{"compound": "NaSe", "space_group": "P-1", "method": "r²SCAN", "lowest zone-centre optic mode frequency (negative when imaginary) [cm⁻¹]": 83.17}
{"compound": "hexagonal NiCuAl2 intermetallic", "space_group": "P-6m2, #187", "method": "EAM (force field)", "remark": "doubtful: it relaxed to a cell whose proportions differ from the given one's by over 8%", "lowest zone-centre optic mode frequency (negative when imaginary) [cm⁻¹]": 65.96}
{"compound": "Y2In", "space_group": "P63/mmc", "system": "-1.2% uniaxial strain along [1-100]", "method": "HSE06", "lowest zone-centre optic mode frequency (negative when imaginary) [cm⁻¹]": 66.55}
{"compound": "hexagonal ZrPtGa intermetallic", "space_group": "P6_3/mmc, #194", "system": "[11-20] axis strained uniaxially by +0.75%", "method": "PBEsol", "lowest zone-centre optic mode frequency (negative when imaginary) [cm⁻¹]": 62.65}
{"compound": "monoclinic Rb2NaGaI4 (rubidium sodium gallium iodide)", "space_group": "P2/m, #10", "method": "r²SCAN", "lowest zone-centre optic mode frequency (negative when imaginary) [cm⁻¹]": 25.85, "orientationally averaged electronic relative permittivity ε_r,∞": 3.451, "n_∞ (orientational average)": 1.858}
{"compound": "tetragonal BiNY2", "space_group": "P4/nmm, #129", "system": "+2% biaxial strain in (110), no Poisson relaxation", "method": "HSE06", "lowest zone-centre optic mode frequency (negative when imaginary) [cm⁻¹]": 47.37}
{"compound": "hexagonal C2Nb2SiW", "space_group": "P6_3/mmc, #194", "method": "PET-OMat-S (machine-learned potential)", "lowest zone-centre optic mode frequency (negative when imaginary) [cm⁻¹]": 55.93}
{"compound": "tetragonal CaGa2Se4 (calcium gallium selenide)", "space_group": "I422, #97", "method": "r²SCAN", "lowest zone-centre optic mode frequency (negative when imaginary) [cm⁻¹]": 59.36, "orientationally averaged electronic relative permittivity ε_r,∞": 6.286, "n_∞ (orientational average)": 2.507, "signed birefringence (n_ε − n_ω)": 0.333}
{"compound": "monoclinic AuCuI4RbTl", "space_group": "C2, #5", "system": "uniaxially strained by +1% along [100], zero transverse strain", "method": "PET-OMat-S (machine-learned potential)", "lowest zone-centre optic mode frequency (negative when imaginary) [cm⁻¹]": 16.79}
{"compound": "BaPdAlSi2", "space_group": "I4mm", "method": "PBEsol", "lowest zone-centre optic mode frequency (negative when imaginary) [cm⁻¹]": 86.95, "phonon-induced electrical resistivity parallel to the basal plane at 300 K [uOhm cm]": 32.17, "phonon contribution to the c-axis resistivity at 300 K [uOhm cm]": 24.18, "electron-phonon coupling constant λ": 0.531, "electron mean free path (EMFP) at 300 K [nm]": 7.277}
{"compound": "cubic ScRuNiIn intermetallic", "space_group": "F-43m, #216", "method": "PBEsol", "lowest zone-centre optic mode frequency (negative when imaginary) [cm⁻¹]": 166.6}
{"compound": "orthorhombic Ta3InC (tantalum indium carbide)", "space_group": "Cmcm, #63", "method": "PBEsol", "lowest zone-centre optic mode frequency (negative when imaginary) [cm⁻¹]": 71.51}
{"compound": "hexagonal NbS (niobium sulfide)", "space_group": "P-6m2, #187", "system": "-1% (10-10) biaxial strain", "method": "PBEsol", "lowest zone-centre optic mode frequency (negative when imaginary) [cm⁻¹]": 374.1}
{"compound": "trigonal CGe6Sn", "space_group": "P3m1, #156", "system": "uniaxially strained by +2.25% along [0001], zero transverse strain", "method": "MACE-MPA-0 (machine-learned potential)", "lowest zone-centre optic mode frequency (negative when imaginary) [cm⁻¹]": 37.96}
{"compound": "rhombohedral CsNa2BiBr6 (cesium sodium bismuth bromide)", "space_group": "R3, #146", "system": "+1.2% (0001) biaxial strain", "method": "r²SCAN", "lowest zone-centre optic mode frequency (negative when imaginary) [cm⁻¹]": 28.64, "orientationally averaged electronic relative permittivity ε_r,∞": 3.199, "n_∞ (orientational average)": 1.789, "signed birefringence (n_ε − n_ω)": -0.021}
{"compound": "tetragonal BeP4SiSnZn", "space_group": "I-4, #82", "method": "PBEsol", "lowest zone-centre optic mode frequency (negative when imaginary) [cm⁻¹]": 111.8}
{"compound": "rhombohedral STeZn2", "space_group": "R3m, #160", "system": "sheared by +5.4% between the [0001] and [1-100] axes", "method": "r²SCAN", "lowest zone-centre optic mode frequency (negative when imaginary) [cm⁻¹]": 35.61}
{"compound": "Zr2AgSi", "space_group": "P4/mmm", "method": "PBEsol", "lowest zone-centre optic mode frequency (negative when imaginary) [cm⁻¹]": 101.7}
{"compound": "tetragonal YPtZnAl2 intermetallic", "space_group": "I4mm, #107", "method": "PET-MAD-S 1.6 (machine-learned potential)", "lowest zone-centre optic mode frequency (negative when imaginary) [cm⁻¹]": 87.77}
{"compound": "cubic ZnLa3O (zinc lanthanum oxide)", "space_group": "Pm-3m, #221", "system": "same cell size and shape as MgLa3O", "method": "SG4", "lowest zone-centre optic mode frequency (negative when imaginary) [cm⁻¹]": 64.57}
{"compound": "orthorhombic VMoIrCu intermetallic", "space_group": "Pmmm, #47", "method": "HSEsol", "lowest zone-centre optic mode frequency (negative when imaginary) [cm⁻¹]": 128.6}
{"compound": "rhombohedral KTlBa2Br6 (potassium thallium barium bromide)", "space_group": "R3, #146", "system": "same cell size and shape as KTlPb2Br6", "method": "PBEsol", "lowest zone-centre optic mode frequency (negative when imaginary) [cm⁻¹]": 22.39}
{"compound": "Ca2Hg2SiGe", "space_group": "P-6m2", "method": "r²SCAN", "lowest zone-centre optic mode frequency (negative when imaginary) [cm⁻¹]": -63.45}
{"compound": "hexagonal CaCdHP", "space_group": "P6_3mc, #186", "method": "r²SCAN", "lowest zone-centre optic mode frequency (negative when imaginary) [cm⁻¹]": 68.44, "orientationally averaged electronic relative permittivity ε_r,∞": 7.553, "n_∞ (orientational average)": 2.748}